Computed values

formula; space group; system; theory; remark; E_f [eV]
intermetallic Au₄AgZn₂Al; R-3m; Au(Ag)⁰ center, 32-atom supercell, elemental reference states; r²SCAN; -; 0.10
Ti4CuSi4; C2/m; neutral Ti vacancy (7-fold site), 27-atom cell, from the pure elements; PET-OMat-S (machine-learned potential); -; 3.25
Ni₅GaSe₈ (nickel gallium selenide); I-4m2; V(Ni)⁰ center (6-fold site), 28-atom supercell, elemental reference states; GGA-PBEsol; -; 1.44
Ba₂NbN₃ (barium niobium nitride); C2/c; V(Nb)⁰ center, 24-atom supercell, elemental reference states; HSE; doubtful: it includes the strain energy of another functional's geometry; 12.13
Y2Sc5InN8; C2/m; neutral Sc vacancy (site 3 of 3), 32-atom cell, from the pure elements; optPBE-vdW; doubtful: it includes the strain energy of another functional's geometry; 8.90
Zn3AsBr2I; Pm; neutral I-on-Br antisite (2-fold site), 28-atom cell, from the pure elements; LDA; doubtful: it includes the strain energy of another functional's geometry; 0.32
PdAu7Ag4; P-1; neutral Ag-on-Au antisite (site 4 of 4), 24-atom cell, from the pure elements; r²SCAN+D3(BJ)-ATM; doubtful: it includes the strain energy of another functional's geometry; -0.05
intermetallic NiAuAgIn₂; P3m1; Agᵢ⁰ center, 30-atom supercell, elemental reference states; HSE; doubtful: it includes the strain energy of another functional's geometry; 0.18
intermetallic FeIr₄ZnGa₂; P4/mmm; V(Zn)⁰ center, 32-atom supercell, elemental reference states; r²SCAN; -; 1.74
Hg₃Zn₅SSe₇; Pm; Sᵢ⁰ center, 32-atom supercell, elemental reference states; rev-vdW-DF2; doubtful: it includes the strain energy of another functional's geometry; 1.49
BaSrNCl; R3m; V(Sr)⁰ center, 28-atom supercell, elemental reference states; MACE-MPA-0 (machine-learned potential); -; 2.29
Ga₃Al₂B₃P₈; P222; V(B)⁰ center (site 3 of 3), 32-atom supercell, elemental reference states; r²SCAN+SOC; -; 3.33
intermetallic TiTaIr₂; P4/mmm; V(Ti)⁰ center, 32-atom supercell, elemental reference states; HSE; doubtful: it includes the strain energy of another functional's geometry; 2.97
intermetallic Ca₂MgAu₄Ga₃; P-4m2; V(Au)⁰ center (site 3 of 3), 30-atom supercell, elemental reference states; PET-OMat-S (machine-learned potential); -; 1.66
Cd₈S₆SeTe; R3m; V(Cd)⁰ center (site 7 of 8), 48-atom supercell, elemental reference states; HSE; doubtful: it includes the strain energy of another functional's geometry; 4.69
intermetallic Sr₂AuCu₃Sn₄; P-4m2; V(Sn)⁰ center (site 1 of 3), 30-atom supercell, elemental reference states; r²SCAN; -; 1.18